Calculated properties

Q: What does DFT-PBE give for scandium cadmium indium oxide (ScCdInO<sub>4</sub>) (space group Imma)?
A: The longest In bond length in the first coordination shell is 2.232 Å.